DFT results

formula; space group; system; theory; remark; result
ordered Ba0.5Sr0.5Ga2; P6/mmm, No. 191; -; WC; -; volume 26.5 Å³/atom
BaPbSnO4; Cmcm; -; r2SCAN; without LO-TO splitting; highest zone-center phonon frequency 743 cm-1
SbBPAs; Pmm2, No. 25; -; r2SCAN; -; computed band gap 0.00 eV
Ta4ON; I-4m2; -; LDA; -; density of states within about 0.2 eV of the Fermi level 0.429 states/eV per atom
BaAg3Ga; I4mm, No. 107; -; PBEsol; -; lowest optical phonon at the zone centre (negative if imaginary) 18.73 cm⁻¹
YInSTe; R3m; -; PBEsol; -; mean electron effective mass 0.65 m_e
ordered GeS0.5Se0.25Te0.25; C2/m, No. 12; -; LC-ωPBE; doubtful; computed smallest direct gap 3.929 eV
LaGaAl; C2/m, No. 12; -; MACE-MPA-0 (machine-learned potential); -; lowest optical phonon at the zone centre (negative if imaginary) 67.94 cm⁻¹
V; Im-3m; -; HSE06; -; density of states within about 0.4 eV of the Fermi level 1.272 states/eV per atom
Co5Ir; C2/m, No. 12; -; MACE-MPA-0 (machine-learned potential); -; lowest optical phonon at the zone centre (negative if imaginary) 96.80 cm⁻¹
Na2SnO3; C2/c; -; r2SCAN; without LO-TO splitting; highest zone-center phonon frequency 692 cm-1
CuGa3As2Se2; P-4m2, No. 115; -; PET-OMAD-S (machine-learned potential); without LO-TO splitting; highest zone-center phonon frequency 266 cm-1
Sc3TlIn2Te6; C2/m, No. 12; -; r2SCAN; -; formation energy -1.04 eV/atom
InGaPSb; P3m1; +6.75% shear strain between [0001] and [1-100]; HSE06; without LO-TO splitting; highest zone-center phonon frequency 333 cm-1
CaAg2Ga; R-3m, No. 166; -; PBEsol; -; "density of states within about 0.2 eV of the Fermi level 0.379 states/eV per atom; mean Fermi velocity 8.451 10⁵ m/s; shear modulus (Hill average) 23.52 GPa; Young's modulus (Hill average) 59.78 GPa; elastic constant C11 125.7 GPa; elastic constant C12 51.99 GPa"
La2RuSe; P4/mmm, No. 123; -; HSE06; -; lowest optical phonon at the zone centre (negative if imaginary) -136.3 cm⁻¹
Tl2Se; P-3m1; on the lattice of In2Se; SevenNet-0 (machine-learned potential); without LO-TO splitting; highest zone-center phonon frequency 119 cm-1
SrCa2Au; P4mm; -; TM; -; "density of states within about 0.2 eV of the Fermi level 0.922 states/eV per atom; mean Fermi velocity 3.616 10⁵ m/s"
ordered Cs0.5Rb0.5NaS; P4mm, No. 99; -; DD-r2SCANH; -; computed band gap 4.64 eV
KRbH2F4; I422; -; HSE06; -; volume 15.0 Å³/atom
PbGe; Cm, No. 8; -; HSE03; -; volume 29.9 Å³/atom
Ga2Al5As2Sb5; R3m, No. 160; -; HSE06; -; computed smallest direct gap 0.952 eV
Ti2GaN; R3m, No. 160; -; LAK; -; "density of states within about 0.2 eV of the Fermi level 0.428 states/eV per atom; mean Fermi velocity 3.844 10⁵ m/s"
BeCuAuSiSe4; I-4, No. 82; -; PBEsol+U; -; mean electron effective mass 0.09 m_e